Calculated properties

LaNbOP [P4/nmm, No. 129], O-site N, 1 of 8 replaced by GGA-PBEsol -> substitution energy 4.49 eV